Relaxed structures from a DFT study of interstitial H near the interface of Al2O3 on Si(001)

They can include metastable forms and reference structures, such as a clean host or a free molecule. Learned potentials proposed many of the starting structures, and made any amorphous part.

A periodic cell (Al108H9O186Si208, charge +1), relaxed in HSE06:
511
Lattice="10.8885 10.8885 0 -10.8885 10.8885 0 0.0498 0.3116 31.9149" pbc="T T T"
O 1.444 4.246 0.051
O -6.861 7.091 0.12
O 4.029 7.088 0.123
O 1.442 15.127 0.06
Si 0.227 5.292 0.534
Si -5.787 5.922 0.536
Si 5.101 5.919 0.542
Si -4.889 10.427 0.51
Si 6 10.425 0.509
Si 0.229 16.177 0.539
Si -2.522 2.579 0.557
Si -2.519 13.466 0.561
Si -0.2 0.443 0.694
Si 2.55 3.192 0.713
Si -7.859 8.247 0.718
Si 3.03 8.244 0.719
Si -3.157 8.774 0.662
Si 7.731 8.771 0.662
Si -0.196 11.335 0.699
Si 2.551 14.075 0.718
Si -4.092 6.979 1.844
Si 1.373 6.958 1.812
Si 6.797 6.978 1.846
Si -4.018 12.225 1.849
Si 6.869 12.225 1.845
Si 1.375 17.847 1.812
Si -1.329 4.166 1.883
Si -1.401 9.707 1.902
Si 9.487 9.705 1.902
Si -1.329 15.055 1.887
Si 1.422 1.554 1.972
Si 4.1 4.344 1.99
Si -6.588 9.671 2.001
Si 4.3 9.67 2.001
Si 1.423 12.442 1.981
Si 4.103 15.233 1.986
Si -2.688 5.599 3.167
Si 0.035 8.32 3.182
Si -8.046 11.047 3.239
Si 2.844 11.046 3.242
Si -5.371 13.731 3.157
Si 5.519 13.732 3.155
Si -2.688 16.487 3.171
Si 0.036 19.208 3.181
Si 0.003 2.862 3.332
Si 2.704 5.665 3.317
Si 0.002 13.751 3.337
Si 2.707 16.553 3.315
Si -5.35 8.271 3.377
Si 5.538 8.271 3.378
Si -2.684 11.034 3.364
Si 8.204 11.034 3.361
Si -4.03 4.222 4.544
Si -4.031 15.111 4.546
Si 1.382 4.253 4.646
Si -1.33 6.963 4.562
Si -9.467 9.679 4.553
Si 1.422 9.678 4.555
Si -6.731 12.432 4.599
Si 4.16 12.433 4.599
Si 1.384 15.143 4.647
Si -1.33 17.853 4.563
Si -1.323 1.508 4.691
Si -6.783 6.964 4.678
Si 4.104 6.964 4.678
Si -4.01 9.646 4.709
Si 6.879 9.647 4.708
Si -1.324 12.397 4.695
Si -5.39 5.567 5.949
Si 0.078 0.133 5.965
Si -2.692 2.903 5.983
Si 2.775 2.883 5.966
Si 0.024 5.623 5.973
Si 5.497 5.568 5.95
Si -8.135 8.347 5.985
Si -2.638 8.291 6.013
Si 2.753 8.347 5.986
Si 0.079 11.021 5.968
Si -5.396 11.057 5.99
Si 5.494 11.058 5.99
Si -2.693 13.792 5.987
Si 2.777 13.772 5.966
Si 0.026 16.514 5.974
Si -2.638 19.181 6.013
Si 1.421 1.508 7.327
Si 4.139 4.235 7.321
Si -1.321 4.255 7.338
Si -4.034 6.929 7.331
Si 6.855 6.931 7.33
Si 1.404 6.974 7.337
Si -6.769 9.696 7.342
Si -1.274 9.674 7.337
Si 4.121 9.696 7.341
Si 9.615 9.677 7.337
Si 1.423 12.397 7.328
Si -1.321 15.146 7.338
Si 4.141 15.123 7.321
Si 1.404 17.865 7.338
Si -4.035 12.417 7.351
Si 6.857 12.418 7.35
Si 0.046 2.874 8.682
Si -2.67 5.599 8.709
Si 2.788 5.603 8.676
Si -5.392 8.318 8.68
Si 0.066 8.334 8.708
Si 5.497 8.32 8.68
Si -8.125 11.042 8.707
Si -2.642 11.044 8.682
Si 2.768 11.043 8.707
Si 8.248 11.047 8.684
Si -5.404 13.783 8.694
Si 0.048 13.764 8.68
Si 5.488 13.783 8.695
Si -2.668 16.493 8.71
Si 2.791 16.494 8.676
Si 0.066 19.227 8.709
Si 1.42 4.24 10.023
Si -1.308 6.987 10.042
Si -4.006 9.676 10.028
Si 6.883 9.679 10.03
Si -6.757 12.409 10.03
Si 4.139 12.408 10.032
Si 1.423 15.129 10.021
Si -1.309 17.883 10.044
Si -1.304 1.519 10.078
Si -4.03 4.241 10.059
Si -6.74 6.955 10.058
Si 4.15 6.954 10.055
Si -9.482 9.689 10.087
Si 1.41 9.686 10.082
Si -1.302 12.406 10.072
Si -4.029 15.129 10.054
Si -2.699 2.871 11.429
Si 2.763 2.861 11.383
Si -5.339 5.627 11.432
Si 0.062 5.623 11.36
Si -8.109 8.313 11.413
Si -2.661 8.325 11.426
Si 2.78 8.309 11.409
Si 8.229 8.336 11.432
Si -5.352 11.077 11.353
Si 5.541 11.076 11.36
Si -2.697 13.759 11.421
Si 2.769 13.751 11.379
Si -5.337 16.514 11.428
Si 0.068 16.518 11.354
Si 0.044 0.156 11.467
Si 0.048 11.042 11.458
Si -1.337 4.304 12.69
Si -6.69 9.707 12.666
Si 4.203 9.696 12.664
Si -6.702 15.079 12.681
Si 4.183 15.082 12.687
Si -1.327 15.191 12.676
Si 1.418 1.535 12.804
Si 1.402 6.946 12.766
Si -3.974 6.979 12.844
Si -1.345 9.689 12.821
Si 9.537 9.701 12.84
Si -4.045 12.389 12.815
Si 1.431 12.414 12.791
Si 6.845 12.39 12.829
Si 1.402 17.839 12.769
Si -3.969 17.866 12.839
Si -0.042 2.954 14.044
Si 2.844 5.529 13.99
Si -0.019 13.844 14.019
Si 2.847 16.427 13.997
Si 0.015 8.296 14.143
Si -5.348 8.441 14.096
Si 5.542 8.429 14.097
Si -8.009 11.019 14.058
Si 2.884 11.006 14.055
Si 0.013 19.188 14.147
Si -2.597 5.584 14.211
Si -2.726 11.034 14.232
Si -5.409 13.776 14.163
Si 5.474 13.777 14.169
Si -2.58 16.474 14.197
Si 8.164 11.051 14.266
Si 1.45 4.209 15.332
Si -6.71 6.98 15.258
Si 4.182 6.959 15.254
Si 1.457 15.093 15.333
Si -9.421 9.687 15.351
Si 1.48 9.667 15.353
Si -1.345 12.515 15.443
Si -1.377 1.666 15.513
Si -4.024 4.213 15.538
Si -3.992 15.092 15.517
Si -1.281 6.973 15.645
Si -6.779 12.41 15.556
Si 4.116 12.39 15.551
Si -1.267 17.848 15.648
Si -4.106 9.717 15.698
Si 6.778 9.702 15.703
Si -10.399 11.51 16.387
Si 0.5 11.492 16.378
Si 2.164 13.198 16.55
Si 2.154 2.324 16.564
Si -5.162 5.926 16.645
Si 5.75 5.91 16.627
Si 2.702 8.12 16.609
Si 2.697 19.039 16.604
Si 0.516 5.83 16.707
Si 0.541 16.714 16.722
Si -2.896 8.136 17
Si -2.825 13.589 16.969
Si -2.888 19.005 16.991
O 1.581 7.02 17.146
Si 5.604 11.345 17.086
Si -5.263 11.382 17.072
Si 7.981 13.62 17.05
O 1.588 17.925 17.126
O -4.019 6.952 17.278
O -4.014 17.823 17.289
O -3.881 12.321 17.5
O 6.981 12.281 17.51
H 4.977 5.343 17.749
H 0.178 0.345 17.823
O -7.301 8.732 17.808
O 3.613 8.676 17.809
H 0.157 11.235 17.809
H 4.959 16.261 17.776
O 2.124 2.414 18.229
O 0.391 5.074 18.154
O 2.152 13.281 18.216
O 0.464 15.956 18.172
O -2.342 8.798 18.356
O 8.564 8.758 18.352
O -2.333 14.204 18.367
O -2.558 3.327 18.487
O 5.192 11.299 18.725
O -5.681 11.368 18.724
Al 0.947 3.675 19.242
Al 1.001 14.53 19.246
O -9.424 10.072 19.317
O 1.492 10.056 19.283
Al -9.316 11.783 19.27
Al 1.621 11.764 19.254
Al -3.889 11.824 19.405
Al 7.027 11.773 19.4
Al 3.699 8.243 19.467
Al -7.179 8.269 19.459
O 2.382 4.724 19.633
O -2.139 11.53 19.637
O 8.78 11.48 19.614
O 0.31 2.077 19.717
Al 1.07 6.107 19.694
O 5.368 7.494 19.716
O -5.49 7.597 19.661
O 0.352 12.927 19.715
O 2.417 15.556 19.697
Al 1.123 16.951 19.736
H -5.238 14.662 19.806
O 5.343 15.602 19.837
O -2.994 5.584 19.87
Al -2.253 9.626 19.914
Al 8.652 9.6 19.897
O -5.672 15.567 19.852
O -2.98 16.395 19.865
O 2.201 7.493 20.009
Al -2.882 14.585 20.021
O 2.221 18.378 19.999
Al -4.653 6.129 20.086
O -0.246 7.283 20.062
O -4.276 13.41 20.136
O -0.214 18.115 20.09
Al -3.213 3.753 20.157
O 6.921 10.114 20.244
Al -4.614 16.968 20.155
O -3.983 10.167 20.252
O 6.596 13.187 20.31
Al 0.835 8.821 20.356
Al -6.492 11.149 20.381
Al 4.419 11.135 20.403
Al 0.84 19.684 20.362
O 0.085 4.783 20.49
O -8.029 11.996 20.506
O 2.872 11.965 20.514
O 0.091 15.616 20.492
O 4.287 9.426 20.64
Al 3.864 15.317 20.621
Al -1.073 1.566 20.658
Al 3.676 4.457 20.714
Al -1.757 6.575 20.7
O -6.622 9.454 20.656
Al -1 12.378 20.672
Al -1.719 17.421 20.736
O -0.734 9.689 20.811
O -0.752 20.493 20.822
Al 5.996 8.745 20.925
Al -4.887 8.765 20.926
O -2.802 8.096 21.062
O -2.825 18.895 21.062
O -1.802 3.106 21.197
O -1.738 13.925 21.204
O -6.761 13.933 21.648
O 4.109 13.909 21.664
O -4.741 6.569 21.829
O -5.553 11.679 21.791
O 6.126 6.476 21.868
O 5.281 11.599 21.883
Al -8.204 12.9 22.025
Al 2.69 12.875 22.032
O 3.443 16.409 22.04
O -0.313 0.893 22.079
O 1.532 3.348 22.143
Al -0.403 4.396 22.133
O 3.39 5.553 22.095
O 1.36 9.218 22.133
O -0.248 11.787 22.112
Al -5.023 13.431 22.123
Al 5.854 13.378 22.067
O -3.948 14.916 22.116
O 6.938 14.917 22.063
O 1.35 20.1 22.135
O -1.808 5.662 22.249
O 1.474 14.171 22.235
Al -0.324 15.238 22.169
O -1.778 16.482 22.262
Al -0.273 10.007 22.548
Al -0.301 20.879 22.528
O 6.209 9.11 22.695
O -4.698 9.154 22.69
Al -6.19 6.465 22.792
Al 4.684 6.464 22.843
Al -2.699 8.419 22.86
Al 8.181 8.385 22.859
Al -4.208 10.939 22.868
Al 6.68 10.916 22.89
O 7.394 12.535 22.915
O -3.497 12.557 22.878
Al -2.546 3.107 22.977
Al -2.533 14.012 22.989
Al 2.207 15.58 22.996
O 0.748 16.524 23.049
Al 2.139 4.713 23.051
Al -3.641 5.554 23.096
O 0.687 5.643 23.07
O -0.907 8.306 23.19
O -2.554 10.194 23.24
O 8.341 10.161 23.235
Al -3.659 16.407 23.153
O -0.914 19.156 23.188
O -6.905 7.952 23.276
O 3.985 7.965 23.279
Al -8.464 8.755 23.407
Al 2.425 8.768 23.417
O 2.104 11.912 23.37
O -8.824 11.952 23.353
O -0.778 3.129 23.466
O -0.792 14.01 23.503
Al 0.284 1.66 23.652
Al 0.333 12.578 23.667
Al -0.007 7.007 23.981
O -3.247 7.149 23.956
O -5.597 13.603 23.98
O 5.321 13.603 23.972
O 5.497 16.434 24.028
Al 0.016 17.868 23.966
O -3.25 18.006 23.968
O -5.424 16.429 24.08
Al -5.913 9.2 24.243
O -2.905 4.333 24.31
Al 4.979 9.191 24.269
O -0.202 10.817 24.296
O -0.209 21.691 24.275
O 2.946 4.06 24.439
O 2.982 14.964 24.424
O -2.918 15.2 24.354
O -5.145 10.844 24.451
O 5.765 10.817 24.484
O 1.463 7.857 24.597
O 3.228 9.835 24.625
O -7.668 9.861 24.576
O 1.466 18.742 24.597
Al -6.179 15.051 24.742
Al 4.747 15.062 24.712
Al 9.064 10.436 24.847
Al -1.821 10.458 24.851
Al -8.71 11.337 25.093
Al 2.205 11.34 25.113
Al -5.803 12.298 25.106
Al 5.114 12.301 25.093
O 1.003 1.985 25.409
O -0.639 6.155 25.383
O 1.041 12.892 25.407
O -0.617 17.014 25.369
Al -2.021 5.06 25.605
Al -3.524 7.669 25.642
O -5.204 8.314 25.636
O 5.688 8.286 25.644
Al -2.007 15.937 25.621
Al 7.371 7.652 25.655
O -2.368 9.025 25.708
O 8.527 9.008 25.711
O -7.435 12.465 25.705
O 3.486 12.467 25.709
Al 2.286 3.129 25.902
Al 2.33 14.032 25.886
O -2.385 11.472 26.192
O 8.516 11.454 26.192
Al 1.965 8.395 26.25
Al 1.954 19.271 26.251
O -3.184 6.091 26.437
O -9.415 10.18 26.427
O 1.478 10.189 26.439
O -6.436 15.194 26.508
O 4.475 15.199 26.487
O -3.165 16.972 26.455
O 1.834 4.898 26.555
O -5.027 12.884 26.588
O 5.886 12.884 26.581
O 1.858 15.784 26.559
O -1.028 4.214 26.823
O 3.45 7.416 26.771
O -1.013 15.095 26.835
O 3.45 18.312 26.764
Al 0.265 5.718 26.941
Al 0.283 16.592 26.935
Al 3.373 5.68 27.093
Al 3.402 16.572 27.082
O 0.778 7.491 27.215
Al -3.549 12.243 27.213
Al 7.352 12.233 27.212
O 0.769 18.37 27.214
Al -5.711 8.106 27.42
Al 5.18 8.094 27.428
Al -2.681 9.738 27.369
Al 8.214 9.728 27.372
O -3.663 8.27 27.678
O 7.228 8.264 27.681
Al -10.473 10.848 27.725
Al 0.418 10.849 27.735
Al -6.181 13.729 27.706
Al 4.724 13.726 27.69
O -8.175 13.762 27.763
O 2.74 13.765 27.756
O -0.955 9.712 27.926
O -0.95 20.594 27.931
Al -1.215 2.966 28.008
Al -1.218 13.849 28.017
O -5.257 6.52 28.243
Al -3.287 6.57 28.165
O -3.846 10.867 28.241
O 7.051 10.859 28.242
O -2.93 13.522 28.193
O 7.965 13.517 28.191
Al -3.283 17.455 28.181
O -0.281 1.5 28.341
O 5.636 6.516 28.259
O -0.281 12.386 28.348
O -6.211 9.414 28.387
O 4.682 9.408 28.387
O -1.468 6.87 28.536
Al -0.277 8.127 28.496
Al -0.274 19.007 28.503
O -1.473 17.763 28.559
O 0.509 5.202 28.697
O 0.515 16.092 28.695
O -6.478 12.222 28.794
O 4.426 12.22 28.787
Al 1.895 4.173 28.919
O 3.305 5.255 28.868
O -9.107 10.923 28.933
O 1.79 10.931 28.938
Al 1.908 15.066 28.893
O 3.316 16.15 28.857
Al -8.205 12.411 28.975
Al 2.7 12.416 28.969
O -5.295 14.646 28.971
O 5.6 14.649 28.961
Al -5.447 10.733 29.146
Al 5.448 10.729 29.143
O -2.938 5.208 29.286
O -2.935 16.091 29.296
Al 4.996 5.383 29.431
Al 5.002 16.274 29.423
Al -3.611 14.509 29.549
Al 7.282 14.51 29.541
Al -1.088 5.394 29.63
Al -1.082 16.28 29.634
O -0.989 3.498 29.69
O -0.985 14.386 29.696
O 1.632 2.669 29.92
O 0.527 8.601 29.889
O 1.643 13.567 29.905
O 0.537 19.473 29.893
Al -0.055 2.053 30.192
Al -0.04 12.948 30.194
Al -9.505 9.933 30.387
Al 1.388 9.939 30.388
O -5.189 10.908 30.857
O 5.702 10.903 30.855
O -10.503 11.309 31.047
O -5.37 16.445 31.042
O 5.522 16.452 31.035
O 0.398 11.319 31.053
O -0.603 6 31.173
H -2.678 8.713 31.196
H 8.209 8.709 31.196
O -3.352 14.043 31.169
O 7.537 14.05 31.164
O -0.599 16.884 31.178
O -8.28 9.601 31.5
O 2.611 9.594 31.498
H -7.479 13.768 31.545
H 3.404 13.757 31.55
O -1.104 1.984 31.891
O -1.1 12.875 31.896
